Experimentally, Al0.25Ga0.75N (alloy) has an optical gap of 4.2 eV (film, nanostructure, 10 K, approximate absorption edge, waveguide layer in GaN quantum dot heterostructure, photoluminescence excitation). DFT-HSE06 predicts that Ga3AlN4 (P3m1) has a computed VBM–CBM gap of 3.65 eV.

r2SCAN+rVV10 gives PdCrSe3 (P3, #143) (remark: the magnetic order is undecided) a site magnetic moment (max.) of 3.01 μB, a μ_0M of 0.34 T, an absolute DOS spin polarization at E_F of 13 % and an E(lowest non-FM order) − E(FM) of 0.0 meV per magnetic atom.

r2SCAN+rVV10 predicts that Au2HfS3 (P-3m1, #164) has a formation enthalpy of -0.89 eV atom⁻¹.

DFT-r2SCAN gives HfAsN3 (C2/m, #12) a ρ of 8.12 g/cm^3 and a cohesion energy of 5.34 eV atom⁻¹.